formula & space group & case & method & remark & result \\
\hline
wurtzite GaN & P63mc & Cd on Ga's site next to a vacancy of Ga, net spin 2 μB at charge -2 and 1 μB at charge -3 & HISS + one-dimensional multiphonon theory with HSE06 coupling & the pair isn't bound at some charges; such values missed their lab check badly, and real capture can be far faster & direct multiphonon capture cross-section at 300 K (electron capture at charge -2) 1.8e-22 cm² \\
4H-SiC & - & H interstitial defect adjacent to antisite Si on the C sublattice (H_{i}–Si_{C}), C k-site, spin moment 0 μB at q = +1, 1 μB at q = 0, not the ground-state structure at q = 0 but a metastable one & HISS + one-dimensional multiphonon theory with HSE06 coupling & one charge is never the lowest (negative U); from an extrapolated curve; such values missed their lab check badly, and real capture can be far faster & direct multiphonon capture cross-section at 300 K (electron capture at charge +1) 5e-14 cm² \\
alpha-quartz SiO2 & #154 & Zr atom occupying a Si lattice site adjacent to a Zr atom occupying a Si lattice site (Zr_{Si}–Zr_{Si}), total spin moment of 1 μB in the +1 charge state and 0 μB in the 0 charge state & r2SCAN + one-dimensional multiphonon theory with HSE06 coupling & it has rearranged away from the named sites; the pair isn't bound at some charges; from an extrapolated curve; other routes probably dominate; such values missed their lab check badly, and real capture can be far faster & direct multiphonon capture cross-section at 300 K (hole capture at charge 0) 3.2e-23 cm² \\
m-HfO2 & - & Ti atom occupying a Hf lattice site adjacent to a Mg atom occupying a Hf lattice site (Ti_{Hf}–Mg_{Hf}), total spin moment of 1 μB in the -1 charge state and 0 μB in the -2 charge state & HSE06 + one-dimensional multiphonon theory & one charge is never the lowest (negative U); the host also self-traps holes; from an extrapolated curve; near or past the s-wave limit, so it only shows fast capture; such values missed their lab check badly, and real capture can be far faster & direct multiphonon capture cross-section at 300 K (hole capture at charge -2) 3.1e-12 cm²; direct multiphonon capture cross-section at 150 K (hole capture at charge -2) 7.1e-12 cm²; direct multiphonon capture cross-section at 450 K (hole capture at charge -2) 1.8e-12 cm²; direct multiphonon capture coefficient at 300 K (hole capture at charge -2) 2e-05 cm³/s; activation energy of the capture cross-section near 300 K (hole capture at charge -2) -0.03 eV \\
anatase TiO2 & - & Bi atom occupying a Ti lattice site (Bi_{Ti}), total spin moment of 1 μB in the 0 charge state and 0 μB in the -1 charge state & r2SCAN + one-dimensional multiphonon theory with HSE06 coupling & one charge is never the lowest (negative U); from an extrapolated curve; other routes probably dominate; depends on where the coupling is taken; such values missed their lab check badly, and real capture can be far faster & direct multiphonon capture cross-section at 300 K (electron capture at charge 0) 8.7e-19 cm² \\
2H-AlN & - & Al vacancy adjacent to a S atom occupying a N lattice site (V_{Al}–S_{N}), total spin moment of 3 μB in the +1 charge state and 2 μB in the 0 charge state & r2SCAN + one-dimensional multiphonon theory with HSE06 coupling & the spin is unsure; from an extrapolated curve; such values missed their lab check badly, and real capture can be far faster & direct multiphonon capture cross-section at 300 K (hole capture at charge 0) 8.4e-16 cm² \\
monoclinic ZrO2 & P21/c & Pd on Zr's site, net spin 2 μB at charge +2 and 1 μB at charge +1, in a metastable form at charge +1 & r2SCAN + one-dimensional multiphonon theory with HSE06 coupling & the same atoms are lower as another defect; one charge would lose its carrier to a band; the host also self-traps holes; from an extrapolated curve; such values missed their lab check badly, and real capture can be far faster & direct multiphonon capture cross-section at 300 K (hole capture at charge +1) 5.9e-22 cm² \\
diamond cubic Si & Fd-3m & In on Si's site next to interstitial C, net spin 1 μB at charge 0 and 0 μB at charge -1 & r2SCAN + one-dimensional multiphonon theory with HSE06 coupling & from an extrapolated curve; other routes probably dominate; such values missed their lab check badly, and real capture can be far faster & direct multiphonon capture cross-section at 300 K (hole capture at charge -1) 2.1e-18 cm² \\
hafnium zirconium oxide (HfZrO4) & #7 & H interstitial defect adjacent to a W atom occupying a Hf lattice site (H_{i}–W_{Hf}), spin-polarized, total moment 1 μB at charge state +2 and 2 μB at charge state +1, not the lowest-energy structure but a metastable one at charge state +1 & HISS + one-dimensional multiphonon theory with HSE06 coupling & the pair isn't bound at some charges; other routes probably dominate; such values missed their lab check badly, and real capture can be far faster & direct multiphonon capture cross-section at 300 K (electron capture at charge +2) 1.4e-20 cm² \\
wurtzite ZnO & - & Pb atom occupying a Zn lattice site (Pb_{Zn}), total spin moment of 0 μB in the +2 charge state and 1 μB in the +1 charge state & DD-r2SCAN + one-dimensional multiphonon theory with HSE06 coupling & other routes probably dominate; such values missed their lab check badly, and real capture can be far faster & direct multiphonon capture cross-section at 300 K (hole capture at charge +1) 4.3e-21 cm² \\
diamond-cubic Ge & Fd-3m & Tc on Ge's site, net spin 1 μB at charge 0 and 0 μB at charge -1 & HISS + one-dimensional multiphonon theory with HSE06 coupling & from an extrapolated curve; other routes probably dominate; such values missed their lab check badly, and real capture can be far faster & direct multiphonon capture cross-section at 300 K (hole capture at charge -1) 5.3e-23 cm² \\
bixbyite In2O3 & - & H interstitial defect adjacent to a N atom occupying an O lattice site (H_{i}–N_{O}), spin-polarized, total moment 1 μB at charge state +1 and 0 μB at charge state 0, not the lowest-energy structure but a metastable one at charge state 0 & DD-r2SCAN + one-dimensional multiphonon theory with HSE06 coupling & one charge is never the lowest (negative U); other routes probably dominate; such values missed their lab check badly, and real capture can be far faster & direct multiphonon capture cross-section at 300 K (electron capture at charge +1) 6.3e-17 cm² \\
ZB GaAs & - & As vacancy adjacent to an O atom occupying an As lattice site (V_{As}–O_{As}), total spin moment of 0 μB in the 0 charge state and 1 μB in the -1 charge state & HSE06 + one-dimensional multiphonon theory & one charge is never the lowest (negative U); the same atoms are lower as another defect; such values missed their lab check badly, and real capture can be far faster & direct multiphonon capture cross-section at 300 K (electron capture at charge 0) 4.9e-16 cm²; direct multiphonon capture cross-section at 150 K (electron capture at charge 0) 3e-16 cm²; direct multiphonon capture cross-section at 450 K (electron capture at charge 0) 4.9e-16 cm²; direct multiphonon capture coefficient at 300 K (electron capture at charge 0) 2.3e-08 cm³/s; activation energy of the capture cross-section near 300 K (electron capture at charge 0) 0.01 eV \\
cassiterite (SnO2) & - & Mn atom occupying a Sn lattice site (Mn_{Sn}), total spin moment of 4 μB in the +1 charge state and 3 μB in the 0 charge state & HSE06 + one-dimensional multiphonon theory & the carrier changes its orbital on the way; from an extrapolated curve; such values missed their lab check badly, and real capture can be far faster & direct multiphonon capture cross-section at 300 K (hole capture at charge 0) 1.2e-15 cm²; direct multiphonon capture cross-section at 150 K (hole capture at charge 0) 2.5e-16 cm²; direct multiphonon capture cross-section at 450 K (hole capture at charge 0) 2.5e-15 cm²; direct multiphonon capture coefficient at 300 K (hole capture at charge 0) 1.2e-08 cm³/s; activation energy of the capture cross-section near 300 K (hole capture at charge 0) 0.06 eV \\
sinoite (Si2N2O) & - & Fe atom occupying a Si lattice site (Fe_{Si}), total spin moment of 3 μB in the +1 charge state and 4 μB in the 0 charge state & HSE06 + one-dimensional multiphonon theory & the spin is unsure; such values missed their lab check badly, and real capture can be far faster & direct multiphonon capture cross-section at 300 K (hole capture at charge 0) 4e-15 cm²; direct multiphonon capture cross-section at 150 K (hole capture at charge 0) 5e-15 cm²; direct multiphonon capture cross-section at 450 K (hole capture at charge 0) 3.9e-15 cm²; direct multiphonon capture coefficient at 300 K (hole capture at charge 0) 3.1e-08 cm³/s; activation energy of the capture cross-section near 300 K (hole capture at charge 0) 0.00 eV \\
beta-Ga2O3 & - & Ga vacancy adjacent to a Ca atom occupying a Ga lattice site (V_{Ga}–Ca_{Ga}), on a 4-coordinated Ga (⟨Ga–O⟩ = 1.84 Å) and a 6-coordinated Ga (⟨Ga–O⟩ = 2.00 Å), M = 2 μB (q = +2) and 1 μB (q = +1), metastable structure at q = +2, +1 & DD-r2SCAN + one-dimensional multiphonon theory with HSE06 coupling & one charge is never the lowest (negative U); the same atoms are lower as another defect; may be a broken-symmetry spin state; the host also self-traps holes; from an extrapolated curve; the repulsion is overstated; such values missed their lab check badly, and real capture can be far faster & direct multiphonon capture cross-section at 300 K (hole capture at charge +1) 5.6e-20 cm² \\